InGaZnO4 in a low-density amorphous state at 4.75 g/cm³, O atom (neighbours Ga at 1.82 Å (which has 4 O), Zn at 1.98 Å (4 O), In at 2.04 Å (5 O); 2.95 Å from the defect) at interstitial H (charge -1; as H on metal; nearest metals In at 1.8 Å, Ga at 2.8 Å, In at 3.1 Å, In at 3.1 Å and Zn at 3.2 Å); HSE06 ΔSCF on r2SCAN geometries (remark: not checked against measurements; a learned potential made the glass; usually not the lowest form at this charge; without the cell's charged background, about 0.2 eV higher per unit of positive charge); ΔE_B(O 1s) with respect to the pristine-film O average -0.75 eV
metal-insulator-metal stack (amorphous HfO2, TiN(001) electrodes, O excess of 5.2 atoms/nm²), Ti atom (bonded to 6 N at 2.11 to 2.15 Å; 4.3 Å into the electrode from the electrode's outer plane) in a stack; PBEsol ΔSCF on r2SCAN geometries (remark: atoms' shifts narrowly missed their lab check; one small model of the interface; the stack has a lower, rebuilt form); E_B(Ti 2p3/2) relative to E_F, calibrated to one measured peak 455.51 eV; Ti 2p chemical shift from the mean binding energy in the electrode interior 0.00 eV; ΔE_B(Ti 2p, initial state) relative to the electrode interior mean 0.00 eV; Ti 2p final-state shift (screening part only) relative to the electrode-interior mean 0.00 eV
gaseous IrOCl3⁺, doublet, cation of: trichlorooxoiridium; ωB97X-D3(BJ); r(Ir-O) 1.656 Å; shortest central atom–ligand distance d(Ir–Cl) 2.157 Å; largest Ir–Cl separation between centre and ligand 2.186 Å; min ∠Cl-Ir-Cl 96 deg; widest angle at iridium between two Ir–Cl bonds 113 deg; smallest Cl–Ir–O bond angle 108 deg
transition state in the aqueous cleavage of the Ge-Ge bond of GeH3-GeH3 (a cluster model of germanium) by HF, 3 further explicit waters, etchant at 1 mol/L, direct path with no adduct; at this point: Ge-F forms, Ge-Ge breaks and 4 H transfers; B3LYP-D4/C-PCM; interatomic distance r(Ge-Ge) for the bond to the departing group 3.451 Å; magnitude of the imaginary frequency ν‡ 517 cm^-1; germanium–fluorine separation along the forming bond 1.843 Å; attack angle relative to the bond to the leaving group 176 deg
self-trapped hole center in the peroxide configuration (q = +2) in amorphous In-Ga-Zn oxide (2:1:2 cation ratio), on atoms within a few Å of an O site at the top of the valence band, originally bonded to Ga at 1.90 Å, Zn at 1.94 Å, Zn at 2.04 Å, In at 2.11 Å, Fermi level at the conduction band minimum, against the perfect film; HISS (remark: a learned potential made the glass; not checked against measurements, and a related check on crystals missed; one site in one model; includes a lasting rearrangement of the glass); charged-state formation energy (q = +2) 4.23 eV
Nb–I pair (neutral atoms, isolated), lowest electronic state found, the interaction energy over the bare nuclei's repulsion; scalar-relativistic r2SCAN (remark: not checked against measurements); screening function at an interatomic distance of 0.8 Å 0.0160; screening function at an interatomic distance of 0.9 Å 0.0115; screening function at an interatomic distance of 1 Å 0.00846; screening function at an interatomic distance of 1.1 Å 0.00628; screening function at an interatomic distance of 1.2 Å 0.00466; screening function at an interatomic distance of 1.3 Å 0.00346
hydrogenated amorphous silicon carbonitride (SiCN:H) with 39% H (modelled as Si36N22C28H54), reaction Si-C + H2O → Si-OH + H-C of one molecule with one Si-C bond, at one 1.9 Å bond picked as typical, with the attacked Si bonded to 1 N and 3 C, and the leaving C to 1 H and 3 Si at angles of 104°, 110° and 121° to the bond; PBE0-D3(BJ) on r2SCAN+rVV10 geometries (remark: the glass is a bond-switching model); calculated band gap at Γ of the host cell before the molecule is added 5.46 eV; calculated zone-center band gap of the supercell with the intact molecule next to the reaction site 5.44 eV; calculated Γ-point band gap of the cell at the transition state 5.42 eV; calculated product-state energy gap of the cell at the Gamma point 5.18 eV
wurtzite Al0.83Sc0.17N doped with 8.33% La on the cation sites, stress-free, one quasi-random Al36Sc8La4N48 cell; r2SCAN; longitudinal wave velocity along the c axis at constant electric displacement 8.77 km s⁻¹